At the r²SCAN+rVV10 level, N₂O adsorbed on θ-TaN(0001) whose next N layer is fully replaced by NH (adsorbed as the whole molecule, 1.12 per square nanometre) (remark: an idealized termination; at best metastable, as a reacted form is lower in r2SCAN+rVV10) shows a shortest nonbonded distance from adsorbate N to surface H of 2.44 Å, a largest change in N-O bond length on adsorption of 0.001 Å and a largest change in N-N bond length on adsorption of 0.000 Å.

According to r²SCAN, an O atom (neighbours Zn at 1.91 Å (which has 4 O), Zn at 1.99 Å (4 O), Zn at 2.06 Å (4 O), In at 2.17 Å (6 O)) in amorphous oxide with a metal composition of In:Ga:Zn = 1:1:4 (quenched, defect-free, sample ID 2) (remark: not checked against measurements; a learned potential made the glass) has an initial-state O 1s binding-energy shift (relative to its element's mean in the defect-free film) of 0.32 eV.

At the r²SCAN+rVV10 with HSE06 band edges level, interstitial Mn in zinc-blende InP in F-43m (remark: a lower state may be missing; less sure for a partly filled d or f shell) shows a transition level above valence band (+2/+1) of 1.40 eV and a transition level below conduction band (+2/+1) of 0.01 eV.

At the B2GP-PLYP-D3(BJ)//ωB97X-D3(BJ) level, the gas-phase dissociative ionization e⁻ + SiI(NMe2) → SiI⁺ + NMe2 + 2 e⁻ (remark: not checked against measurements) shows a thermochemical threshold energy at 0 K of 11.08 eV.